KSb2O3I (R3m) / r2SCAN+rVV10 / volume 24.5 Å³/atom
Cs2SrV4O12 (P4/mmm) / r2SCAN+rVV10 / density 3.59 g/cm³ / energy above competing phases 8 meV/atom / cohesive energy 5.74 eV/atom
tetragonal lithium hexafluororhodate(IV) (Li2RhF6) (P42/mnm) / r²SCAN / energy of formation -2.42 eV/atom
rhombohedral NbAgCl6 (R-3) / r2SCAN+rVV10 / density 3.59 g/cm³ / energy above competing phases -1 meV/atom / cohesive energy 3.58 eV/atom
trigonal Ag2PO3 (P-31m) / r2SCAN+rVV10 / volume 12.9 Å³/atom
orthorhombic ZnBiO2I (Amm2) / r2SCAN+rVV10 / density 7.40 g/cm³ / cohesive energy 3.48 eV/atom
MgMnV4O6 (P3m1) / r2SCAN+U / net moment 0.00 μB/atom
rhombohedral PtBaH6 (R-3m) / r²SCAN / density 5.79 g/cm³ / energy above competing phases 75 meV/atom / cohesive energy 3.19 eV/atom
TlCdVO4 (P1) / r²SCAN / density 5.63 g/cm³ / energy above competing phases 37 meV/atom / cohesive energy 4.61 eV/atom
tetragonal CoMgTe2 (I-42d), transition: Néel / r2SCAN+rVV10 fit to orders, mean field / mean-field Néel temperature by the fit to orders 374 K
monoclinic boric oxide (B2O3) (C2) / r2SCAN+rVV10 / density 2.48 g/cm³ / energy above competing phases 30 meV/atom / cohesive energy 6.78 eV/atom; vs lab value: B2O3 (amorphous): density = 1812 kg/m³ (298 K); B2O3 (hexagonal, P3121): cohesive energy = 6.4718 eV per atom (0 K)
tetragonal MnB2O4 (I-4) / PBEsol / width W of the frontier d bands 1.50 eV / strongest hopping in the frontier d bands 0.159 eV / spread of the frontier d orbitals' levels 0.96 eV
Rb2TiSb2S6 (R-3) / r2SCAN+rVV10 / energy of formation -1.03 eV/atom
Rb2KFeF5 (Imm2) / r2SCAN+U (remark: the magnetic order is undecided) / net moment 0.44 μB/atom
ErMoGa5 (P4/mmm) / r²SCAN / volume 18.3 Å³/atom
triclinic FeN2H5Cl (P1) / r2SCAN+rVV10 / density 2.27 g/cm³ / cohesive energy 3.54 eV/atom